Calculated properties

[DFT (PBEsol)] rhombohedral NbTaLi₂O₆ (R3): static relative permittivity = 21
[DFT (r2SCAN)] monoclinic GaAlInSc₃N₆ (Cm): static relative permittivity = 43
[DFT (PBEsol)] SnGe2O6 (C2): static relative permittivity = 7
[DFT (PBE)] HfGe2TiO8 (C222): static relative permittivity = 15
[DFT (PBEsol)] vacancy-ordered double perovskite PtCs₂Cl₆ (Fm-3m): static relative permittivity = 6
[r2SCAN+D3(BJ)-ATM] NaLiH2 (P4/mmm): static relative permittivity = 70
[DFT (PBEsol)] tetragonal ordered CsBr₀.₅I₀.₅ (P4/mmm): static relative permittivity = 8
[DFT (PBEsol)] SnSi2N4 (P21/m): static relative permittivity = 10
[DFT (PBEsol)] orthorhombic CdLi₂SiO₄ (Pmm2): static relative permittivity = 15
[DFT (PBEsol)] CsRbNa2Be2F8 (P3): static relative permittivity = 7
[DFT (PBE)] tetragonal ordered Sc₀.₅Al₀.₅N (P-4m2): static relative permittivity = 11
[DFT (PBE)] trigonal MgBaNa₂N₂O₈ (P-3): static relative permittivity = 12
[DFT (PBEsol)] defect chalcopyrite Ga₂ZnSe₄: static relative permittivity = 11
[DFT (PBEsol)] tetragonal HfO₂: static relative permittivity = 62 [lab value: HfO2 (phase not stated): static permittivity = 25 (298 K)]
[DFT (PBE)] orthorhombic LiNa₃Br₂Cl₂ (Cmm2): static relative permittivity = 4
[DFT (PBEsol)] rhombohedral Na₂GeTeO₆ (R3): static relative permittivity = 8
[DFT (r2SCAN)] InGa2Al3N6 (P31m): static relative permittivity = 9
[DFT (PBE)] monoclinic ordered Ga₀.₇₅Al₀.₂₅N (Pm): static relative permittivity = 10
[DFT (PBEsol)] rhombohedral BiAl₂ScO₆ (R3): static relative permittivity = 28
[DFT (PBEsol)] GaAlN2 (P3m1): static relative permittivity = 9
[DFT (PBEsol)] orthorhombic NaH₂N: static relative permittivity = 6
[DFT (PBE)] tetragonal ZnMg₂CdSe₄ (P-42m): static relative permittivity = 9
[DFT (PBEsol)] tetragonal GaInCdSe₄ (I-4) (remark: doubtful): static relative permittivity = 12
[DFT (PBEsol)] cubic Ga₄CdZnO₈ (F-43m): static relative permittivity = 12